## B6 N1 P5 (P31m)
r2SCAN meta-GGA results
effective mass of electrons: 0.33 mₑ

## Pd1 Te2, slab cut parallel to the (10$\bar{1}$0) plane, thickness: approx. 10 Å
DFT (PBEsol) results
remark: doubtful
electronic DOS in a window of about ±0.2 eV centered on the Fermi energy: 0.293 states/eV per atom

## ordered PbHf$_{0.75}$Zr$_{0.25}$O$_{3}$ (I4mm)
SevenNet-0 (machine-learned potential) results
remark: doubtful: the cell and its end members may not have kept one structure
E$_{mix}$ (ref. PbHfO$_{3}$ and PbZrO$_{3}$, both P4mm): 0.714 meV atom⁻¹

## Cu2 Ir1 (P$\bar{3}$m1), neutral iridium monovacancy (V$_{\mathrm{Ir}}$), -1.5% biaxial strain in the (0001) plane (cubic {111}), 27-atom supercell
DFT (PBE) results
electronic DOS in a window of about ±0.4 eV centered on the Fermi energy: 0.651 states/eV per atom

## α-CTa2 (P-3m1), (11-20) surface, 7.7 Å film
DFT (PBEsol) results
surface energy: 3.80 J/m^2

## Au1 Ga1 (Pnma)
DFT (PBEsol) results
E$_{form}$: -0.28 eV per atom

## ordered WS$_{1.5}$Se$_{0.5}$ (P3m1), substitutional nitrogen impurity at the sulfur site (N$_{\mathrm{S}}$) (site 2 of 3), on 1 of 12 sublattice sites
DFT-LDA results
remark: doubtful
total spin magnetic moment of the cell: 0.002 Bohr magnetons
largest on-site spin moment: 0.000 Bohr magnetons

## Ag2 Cu3 Se4 (P$\bar{4}$3m), substitutional lithium impurity at the silver site (Li$_{\mathrm{Ag}}$) (site 1 of 2), on 1 of 8 sublattice sites
DFT (PBEsol) results
electronic DOS in a window of about ±0.4 eV centered on the Fermi energy: 0.629 states/eV per atom

## Lu1 N1, slab cut parallel to the (001) plane, thickness: approx. 10 Å
DFT (PBE) results
lattice parameter a: 3.361 angstrom
mean distance to the closest neighbouring atom: 2.293 angstrom
thickness d from the bottommost to the topmost atom: 7.003 angstrom

## Sc4InN5 (C2/m)
B3LYP+D3(BJ) results
calculated energy band gap: 2.21 eV

## Re1 S1 Te1(001) surface (F$\bar{4}$3m), 15.0 Å slab
DFT (PBEsol) results
surface energy: 0.65 J/m^2

## Cd6S4TeSe (C222)
MACE-MPA-0 (machine-learned potential) results
volume: 28.5 Å³/atom

## As1 Br1 Cd2(11$\bar{2}$0) surface (P3m1), 4.2 Å slab
DFT (PBEsol) results
electron affinity (EA): 4.17 eV

## Au2 Ga2 In1 (P6$_{3}$/mmc), substitutional cadmium impurity at the gallium site (Cd$_{\mathrm{Ga}}$), 8.33% Cd doping
r2SCAN meta-GGA results
electronic DOS in a window of about ±0.4 eV centered on the Fermi energy: 0.310 states/eV per atom

## C6 Mo1 Si2 Ti3(100) surface (C2), 4.8 Å slab
DFT (PBEsol) results
E$_{vac}$ − E$_{F}$: 4.28 eV

## Co1 Ir1 Ni2 Si4 (Pm)
GFN1-xTB (tight binding) results
remark: doubtful: it relaxed to a cell whose proportions differ from the given one's by over 8%
volume: 13.8 Å³/atom